DFT results

Crystal	Space group	Case	Method	Result	measured
ordered Co2Ge0.5Si0.5	No. 187	at 2.5 GPa	GGA-PBEsol	lattice constant a 3.886 Å; lattice constant c 4.863 Å; density 8.784 g/cm³; mean distance to the nearest neighbour 2.292 Å; mean distance from the Co site to its first shell of neighbours 2.483 Å	-
VPbAs2Cl2	No. 10	at 0.5 GPa	rVV10	lattice constant a 5.533 Å; lattice constant b 3.355 Å; lattice constant c 7.891 Å; density 5.731 g/cm³; mean distance to the nearest neighbour 2.495 Å; mean distance from the Pb site to its 8 nearest neighbours 3.196 Å	-
Nb4Co2C	No. 227	-	GGA-PBE	lattice constant a 11.71 Å	a = 11.63 Å (eta (filled Ti2Ni type))
Pt3Zn3Sn2	No. 25	uniaxial strain ε = -2.4% along [100]	GGA-PBEsol	lattice constant a 3.968 Å; lattice constant b 5.752 Å; density 12.45 g/cm³; mean distance to the nearest neighbour 2.630 Å; shortest distance from Sn to its first shell of neighbours 2.780 Å; mean transverse strain 1.435 %	-
iridium oxide	No. 136	-	GGA-PBE	lattice constant a 4.529 Å; lattice constant c 3.180 Å; density 11.42 g/cm³; mean distance to the nearest neighbour 1.975 Å; shortest distance from O to its first shell of neighbours 1.975 Å; longest distance from O to its first shell of neighbours 2.008 Å	a = 4.498, c = 3.154 Å (tetragonal), density = 11.7 g/cm³ (tetragonal, 298 K)
Pb3Zr2SnO9	P4/mmm	at 3 GPa	r²SCAN	lattice constant a 4.121 Å; lattice constant c 12.29 Å; density 8.489 g/cm³; mean distance to the nearest neighbour 2.214 Å	-
Na4Ag4SeSTe2	No. 107	+3.6% equibiaxial strain in (001)	r²SCAN	lattice constant a 6.366 Å; lattice constant c 14.22 Å; density 5.126 g/cm³; mean distance to the nearest neighbour 2.850 Å; shortest distance from Ag to its first shell of neighbours 2.715 Å; longest distance from Ag to its first shell of neighbours 3.282 Å	-
YPb2	No. 64	-	GGA-PBEsol	lattice constant a 6.336 Å; lattice constant b 6.385 Å; lattice constant c 16.72 Å; density 9.885 g/cm³; mean distance to the nearest neighbour 3.177 Å	-
Cd4CuGaO6	No. 10	at 6 GPa	GGA-PBEsol	lattice constant a 5.668 Å; lattice constant b 3.117 Å; lattice constant c 7.805 Å; density 8.177 g/cm³; mean distance to the nearest neighbour 2.168 Å; shortest distance from Ga to its first shell of neighbours 2.022 Å	-
PbSrTa2O6	No. 123	-0.75% equibiaxial strain in (110)	r²SCAN	lattice constant a 4.039 Å; lattice constant c 8.048 Å; density 9.519 g/cm³; mean distance to the nearest neighbour 2.172 Å; shortest distance from O to its first shell of neighbours 1.993 Å; longest distance from O to its first shell of neighbours 2.031 Å	-
LiAgF4	P21/c	+3% uniaxial strain along [100]	GGA-PBEsol	lattice constant a 5.534 Å; lattice constant b 7.266 Å; lattice constant c 8.947 Å; density 3.909 g/cm³; mean distance to the nearest neighbour 1.914 Å; shortest distance from Ag to its first shell of neighbours 1.911 Å	-
CrFeO3	No. 161	+2% equibiaxial strain in (0001)	GGA-PBE	lattice constant a 5.117 Å; lattice constant c 13.35 Å; density 5.128 g/cm³; mean distance to the nearest neighbour 1.967 Å; shortest distance from Fe to its first shell of neighbours 1.966 Å; longest distance from Fe to its first shell of neighbours 2.170 Å	unstrained CrFeO3 (R-3c): density = 5 g/cm³